Simulation summary

According to PBEsol, Cl5 I1 In2 Pb1 (P1) has a mean clamped-ion dielectric constant of 4.480 and a n_avg (long-wavelength limit, mean over directions) of 2.117.
At the r2SCAN level, Br3 Cl1 Cs1 In1 Rb2 (Pm) shows a mean clamped-ion dielectric constant of 2.840 and a n_avg (long-wavelength limit, mean over directions) of 1.685.
According to r2SCAN+D3(BJ), Ag1 O2 Sr1 (C2/m) (under uniaxial strain of +2.4% in the [001] direction) (remark: doubtful) has a mean clamped-ion dielectric constant of 9.305 and a n_avg (long-wavelength limit, mean over directions) of 3.050.
According to PBEsol, Cd1 Cs2 O4 Zr1 (I-4) has a mean clamped-ion dielectric constant of 3.572, a n_avg (long-wavelength limit, mean over directions) of 1.890 and a birefringence Δn (ne − no) of -0.051.
According to PBEsol, Br1 H2 I3 Na2 (Fmm2) has a mean clamped-ion dielectric constant of 3.990 and a n_avg (long-wavelength limit, mean over directions) of 1.998.
According to PBEsol, chalcopyrite AgAlSe2 (under uniaxial strain of +1% in the [001] direction) (remark: doubtful) has a mean clamped-ion dielectric constant of 7.398 and a n_avg (long-wavelength limit, mean over directions) of 2.720. In the lab, unstrained AgAlSe2 (chalcopyrite, I-42d) shows a refractive index of 2.47.
According to r2SCAN, ordered AgI0.25Cl0.75 (Pm-3m) has a mean clamped-ion dielectric constant of 4.960, a n_avg (long-wavelength limit, mean over directions) of 2.227 and a birefringence Δn (ne − no) of 0.000.
At the PBEsol level, ordered BeZn1.5Cd0.5SeSTe (P1) shows a mean clamped-ion dielectric constant of 7.337 and a n_avg (long-wavelength limit, mean over directions) of 2.709.